Calculated properties

Crystal	Symmetry	Case	Functional	Remark	Result
amorphous In-Ga-Zn oxide (In:Ga:Zn = 1:4:1)	-	O atom (neighbours Ga at 1.82 Å (which has 4 O), Ga at 1.84 Å (4 O), Ga at 2.11 Å (5 O)), defect-free, quenched sample 2, 1 eV broadening, energy scale calibrated to ZnO's measured peak	r2SCAN with a full core hole	not checked against measurements; a learned potential made the glass	peak cross-section of the O K-edge absorption (1st of 2 peaks) 1.23 Mb; peak cross-section of the O K-edge absorption (2nd of 2 peaks) 0.86 Mb
SiO2 on Si(110)	-	Si atom (bonded to 4 O at 1.59 to 1.63 Å; bonded to the added O; 4.3 Å into the amorphous SiO2 from the interface) at a Si dangling bond (backed by three O) with added OH (charge 0; 4.5 Å into the amorphous SiO2 from the interface) in a stack	HSE06 ΔSCF	atoms' shifts narrowly missed their lab check; one small model of the interface; the frozen core made Si's shifts 12% too large in test molecules	core-level Si 2p binding-energy shift (relative to the same atom without the defect) 0.26 eV
reaction Co(tmeda)(C2H5)Cl* + H* → Co(tmeda)Cl* + C2H6* on Co(0001)	-	tmeda: tetramethylethylenediamine	harmonic transition-state theory on rev-vdW-DF2	this method missed its lab check on barriers; the barrier may be far too high, as the path may not begin at the reactant's lowest pose; further bonds break past the saddle	log10 of the forward rate constant in s⁻¹ (200 °C, per site at unit coverages) -1.0; log10 of the forward rate constant in s⁻¹ (300 °C, per site at unit coverages) 1.3; log10 of the forward rate constant in s⁻¹ (400 °C, per site at unit coverages) 2.9
bare Ru(0001) surface	-	band of the Ru-F stretch of F bonded to Mo and Ru (mixed with the antisymmetric Mo-F stretch of F bonded to Mo and Ru; 3 modes per cell) at the reacting site after the step MoF6 → MoF5* + F*, cell area 1.0 nm²	rev-vdW-DF2	the product may have lower forms	mean length of the stretching bonds 2.179 Å
ordered Hf0.5Zr0.5O2	#7	rhodium atom occupying a hafnium lattice site (Rh_Hf), net spin moment: 2 μB for charge +1, 1 μB for charge 0	HSE06 + one-dimensional multiphonon theory	the host also self-traps holes; from an extrapolated curve; near or past the s-wave limit, so it only shows fast capture; such values missed their lab check badly, and real capture can be far faster	direct multiphonon capture cross-section at 300 K (hole capture at charge 0) 2.1e-14 cm²; direct multiphonon capture cross-section at 150 K (hole capture at charge 0) 2.9e-14 cm²; direct multiphonon capture cross-section at 450 K (hole capture at charge 0) 1.7e-14 cm²; direct multiphonon capture coefficient at 300 K (hole capture at charge 0) 1.5e-07 cm³/s; activation energy of the capture cross-section near 300 K (hole capture at charge 0) -0.01 eV
tetragonal ordered In0.5Al0.5P	#115	oxygen in an interstitial position (O_i)	HSE06	a lower state may be missing; this method missed its lab check	highest stable charge 0.00 e; lowest stable charge -2 e
bare Rh(111)	-	Co atom (bonded to N and 3 C) of intact adsorbed Co(CO)3(NO), coverage 1.01 per nm²	r2SCAN ΔSCF on r2SCAN+rVV10 geometries	its lab check passed, but had no case like this; its calibration, in a metal, may not carry over; at best metastable, as a reacted form is lower; less sure for a transition metal in a compound	core-level Co 2p3/2 binding energy (from the Fermi level, calibrated to one measured line) 779.08 eV
InGaZnO4 (amorphous, low density, 5.24 g/cm³)	-	O atom (neighbours Ga at 1.92 Å (which has 4 O), In at 2.16 Å (4 O), In at 2.37 Å (6 O), Zn at 2.37 Å (4 O); 2.19 Å from the defect) at an O vacancy (charge +2; the missing O was bonded to 1 In and 2 Ga; nearest metals Ga at 1.9 Å, Ga at 2.0 Å, In at 2.6 Å, In at 3.0 Å and Zn at 3.5 Å), 1 eV line broadening, absolute energy scale set by the measured peak of ZnO	r2SCAN with a full core hole	not checked against measurements; a learned potential made the glass	peak cross-section of the O K-edge absorption (1st of 2 peaks) 1.21 Mb; peak cross-section of the O K-edge absorption (2nd of 2 peaks) 0.53 Mb
cluster of 5 Fe atoms on the clean β-Si3N4(0001) surface	-	minimum-energy configuration found, non-reacted with the surface	r2SCAN+rVV10	this method missed its lab check; an atom lies within the surface; the surface is metastable, as it has a lower form	energy to detach one atom as an isolated adatom -1.43 eV
the reaction H2O* + F* → HF* + OH* on Ir(100)	-	-	harmonic transition-state theory on optB88-vdW//rev-vdW-DF2	the same calculation in rev-vdW-DF2 missed its lab check on barriers; a lower minimum lies just before the saddle	log10 of the forward rate constant in s⁻¹ (200 °C, per site at unit coverages) 13.0; log10 of the forward rate constant in s⁻¹ (300 °C, per site at unit coverages) 12.8; log10 of the forward rate constant in s⁻¹ (400 °C, per site at unit coverages) 12.5
cubic HfN (hafnium nitride)	#225	free-standing (111) slab, 0.65 nm thick,, 5 atomic planes, top and bottom surfaces terminated by hafnium	RPBE on rescaled r2SCAN geometries	-	largest atomic magnetic moment 0.45 μB; lowest atomic magnetic moment (negative if opposed to the largest) -0.04 μB; net sum of the atomic magnetic moments (per 5-atom cell) 0.86 μB
gaseous CoCp(PF3)	-	name: (cyclopentadienyl)(trifluorophosphine)cobalt	binary-encounter-Bethe (BEB) theory on G0W0 levels//ωB97X-D3(BJ)	not checked against measurements	total electron-impact ionization cross section at 8 eV 0.0242 Å²; total electron-impact ionization cross section at 10 eV 0.612 Å²; total electron-impact ionization cross section at 12 eV 1.42 Å²; total electron-impact ionization cross section at 15 eV 3.05 Å²; total electron-impact ionization cross section at 20 eV 6.66 Å²; total electron-impact ionization cross section at 30 eV 13.0 Å²
Si(111) with one Si-H bond per outermost atom, of which 0.9 per nm² are converted to Si-I	-	recoil ejection of SiI from the surface, single trajectory, recoil energy 30.81 eV, whole SiI group kicked along the outward surface normal, 3 Si–Si bonds to the surface, group's Si atom 2.49 Å below the topmost atom, 1.15 nm² cell, 0 K	r2SCAN molecular dynamics	-	rise of the SiI (at 8.57 fs) 0.530 Å; rise of the SiI (at 17.36 fs) 1.06 Å; rise of the SiI (at 26.26 fs) 1.57 Å; rise of the SiI (at 35.29 fs) 2.07 Å; rise of the SiI (at 44.46 fs) 2.56 Å; rise of the SiI (at 53.79 fs) 3.06 Å
4H-SiC	-	pair made of a magnesium atom occupying a silicon lattice site and a vanadium atom occupying a silicon lattice site, 4H polytype, charge 0, spin 1/2, on the hexagonal site of Si and the quasi-cubic site of Si, about C1 symmetry, nucleus: C with 3 Si at 1.85 to 1.86 Å and 1 Mg at 2.16 Å, with the most spin	PBEsol on HSE06 geometries	-	isotropic ¹³C hyperfine coupling a 22.8 MHz; axial ¹³C hyperfine coupling b (A∥ = a + 2b) 31.2 MHz; net spin on the atom (in its Voronoi cell) 0.330 electrons
alpha-quartz SiO2	-	pair made of a gallium atom occupying a silicon lattice site and copper in an interstitial position (Ga_Si–Cu_i), charge +1, spin 1/2, about C1 symmetry, nucleus: O with 1 Si at 1.64 Å, 1 Cu at 1.85 Å and 1 Ga at 1.91 Å, 1.85 Å from the atom with the most spin	DD-PBE0 on HSE06 geometries	-	isotropic ¹⁷O hyperfine coupling a -34.1 MHz; axial ¹⁷O hyperfine coupling b (A∥ = a + 2b) -10.2 MHz; quadrupole coupling eQVzz/h of ¹⁷O 4.82 MHz; net spin on the atom (in its Voronoi cell) 0.050 electrons
monoclinic ZrO2	P21/c	Cl on O's site next to Ga on Zr's site, charge +1, spin 1/2, on the O site with 3 Zr at a mean 2.09 Å, about C1 symmetry, nucleus: Zr with 7 O at 2.05 to 2.30 Å, 2.05 Å from the atom with the most spin	r2SCAN on HSE06 geometries	this charge is never the stable one	quadrupole coupling eQVzz/h of ⁹¹Zr 44.3 MHz; net spin on the atom (in its Voronoi cell) -0.019 electrons
pristine W(110)	-	surface W atom (bonded to 10 W, and to O and C of the adsorbate; 0.1 Å above the adsorbate-free surface's top heavy atom; one of 3 alike) beside intact adsorbed W(CO)6, adsorbate coverage of 0.88 per nm²	r2SCAN on r2SCAN+rVV10 geometries	partly dissociated, with a bond stretched by over 18%; at best metastable, as a reacted form is lower	Bader charge of W (ground state) 0.35 e; Bader charge of W (with the core hole, counting its charge) -0.20 e; range of the initial-state W 4f7/2 shifts over the like atoms (highest less lowest) 0.17 eV
(001) facet of monoclinic-phase HfO2, fluorinated to 7.6 bridging F per nm²	-	surface Hf atom (bonded to 4 O and 2 F, and to Cl of the adsorbate; 1.1 Å below the adsorbate-free surface's top heavy atom) beside intact adsorbed ZrCl4, adsorbate coverage of 0.95 per nm²	HSE06 ΔSCF on r2SCAN+rVV10 geometries	its lab check passed, but had no case like this; one of several forms of this termination; the surface is metastable, as it has a lower form; less sure for a transition metal in a compound	core-level Hf 4f7/2 binding-energy shift (relative to the substrate's own line) 0.47 eV
extra W atom in OSG (SiCOH) in which one quarter of the bridges are CH2	-	defect charge 0, energetically preferred site of each cell, arithmetic mean over cells	r2SCAN	not checked against measurements; the glass is a bond-switching model	solution energy (against bulk W) 4.80 eV; solution energy (against a free W atom) -3.13 eV
Pd at an Zr site in a-ZrB2	-	mean of the per-site values	RPBE on r2SCAN geometries	not checked against measurements; a learned potential made the glass	substitution energy (against bulk Pd and bulk Zr) 1.68 eV
cubic Ta	#229	copper atoms randomly occupying tantalum lattice sites, mean over directions with stationary atoms, 6.0 defects for every 100 sites of the host lattice	r2SCAN + Kubo-Greenwood on PBEsol geometries	-	residual resistivity 28.1 μΩ cm; residual resistivity per defect concentration 4.7 μΩ cm per % of sites
interstitial Ga in amorphous W39Si23N38	-	geometry-optimized from the largest cavities, site average	RPBE on r2SCAN geometries	not checked against measurements; a learned potential made the glass; the glass settled further at some sites	solution energy (against bulk Ga) 0.20 eV
free-standing (100) film of 6 cation layers cut from body-centred tetragonal (P42/mnm) GaN	-	indexed with a = 5.5 Å, b = 5.5 Å, c = 3.2 Å, (2×1) slab, each surface with 4 adsorbed H2O per 35 Å²	r2SCAN on r2SCAN+rVV10 geometries	not checked against measurements	energy relative to the bulk wurtzite (P63mc) phase and free H2O at 0 K -147.4 meV per cation; energy of the crystal that it was cut from relative to the bulk wurtzite (P63mc) phase 112.8 meV per cation
amorphous phase of In-Ga-Zn-O with 2:1:1 cation stoichiometry	-	nearest metal to an H on metal at an O vacancy holding two H (charge 0)	LAK on r2SCAN geometries	such values missed their lab check; a learned potential made the glass	size of the quadrupole coupling C_Q of ⁶⁷Zn (mean over 4 sites where that is Zn) 22.9 MHz; size of the quadrupole coupling C_Q of ⁶⁷Zn (lowest of 4 sites where that is Zn) 18.3 MHz; size of the quadrupole coupling C_Q of ⁶⁷Zn (highest of 4 sites where that is Zn) 32.0 MHz; scatter (1σ) of the size of the quadrupole coupling C_Q of ⁶⁷Zn (over 4 sites where that is Zn) 6.2 MHz
wurtzite GaN alloyed with Fe at 4.17% of the cation sites	-	fully relaxed, single Ga46Fe2N48 SQS, single domain	r2SCAN+rVV10	not checked against measurements	piezoelectric constant e33 0.78 C/m²; piezoelectric constant e31 -0.43 C/m²; piezoelectric constant e15 -0.30 C/m²; piezoelectric constant e31,f of a clamped film -0.63 C/m²
Ni2Al3	P-3m1	Hf on Al's site, the lowest of the inequivalent sites, rich limits set by the pure elements or spontaneous vacancies, ignoring other compounds	RPBE on r2SCAN geometries	not checked against measurements	solution energy (Ni-rich, Hf from bulk Hf) -0.04 eV; solution energy (Al-rich, Hf from bulk Hf) 0.95 eV
SiH3N(CH3)2* → SiH2N(CH3)2* + H* on Ni/Si-terminated NiSi(111) with 1.9 (Cp) per nm² already adsorbed	-	surface cell area 1.54 nm²	rev-vdW-DF2	this method missed its lab check on clean surfaces' barriers; an adsorbed state may be short-lived; the saddle has no imaginary mode on a rigid slab; the saddle is mainly another motion than the bond's breaking	activation barrier from the adsorbed reactant 0.11 eV
OH-terminated amorphous Ta2O5 (4.7 OH nm⁻²)	-	Cl atom (in Cl3Ta; bonded to Ta; accepting an H bond from O; one of 3 alike) of the adsorbed product of the step O-H* + O-TaCl4* → (O)2TaCl3* + HCl (earlier: TaCl5 binds at O-H and loses Cl as HCl), adsorbate coverage of 0.79 per nm²	PBEsol ΔSCF on r2SCAN+rVV10 geometries	its lab check passed, but had no case like this; one small patch, and a learned potential made the glass; the surface is metastable, as it has a lower form; the product may have lower forms	core-level Cl 2p3/2 binding energy (from the vacuum level of the adsorbate-free surface, calibrated to one measured line) 202.61 eV
Cu	Fm-3m	ordered alloy with Hf on 1 of 16 Cu sites, neutral Cu15Hf cell of symmetry Im-3m, in tension along [110], other stresses relaxed	PBEsol	-	true tensile stress (at 7.5% tensile strain) 3.91 GPa; true tensile stress (at 10% tensile strain) 2.20 GPa
diamond-cubic Ge	Fd-3m	In on Ge's site next to a vacancy of Ge, at the measured lattice, charge -2, spin 1/2, about C2h symmetry, nucleus: Ge with 4 Ge at 2.44 to 2.45 Å, 4.13 Å from the atom with the most spin, mean of 4 alike, the lower in isotropic coupling's size of 2 such	PBEsol on HSE06 geometries	probably depends on the cell's size; sensitive to the k-mesh	net spin on the atom (in its Voronoi cell) 0.018 electrons
alpha-Al2O3	R-3c	Hf on Al's site next to interstitial H, net spin 1 μB at charge -1 and 0 μB at charge -2, in a metastable form at charge -1	HSE06	such barriers missed their lab check, and real ones can be far lower	classical capture barrier from the configuration-coordinate curves (electron capture at charge -1) 0.07 eV; Marcus capture barrier (electron capture at charge -1) 0.04 eV
bimolecular gas-phase exchange Ti(CH3)3Cl + Al(CH3)3 → Ti(CH3)4 + Al(CH3)2Cl	-	-	r2SCAN-D4 on a saddle from the learned potential OrbMol-v2	not checked against measurements; DFT didn't confirm this saddle	transition-state electronic energy relative to the separated reactants (singlet path) -38.3 kJ/mol